* NaCaGaN2 (P2/m, no. 10): a fit to the RPA's screening (on r²SCAN's bands) inverse screening length μ 1.32 Å⁻¹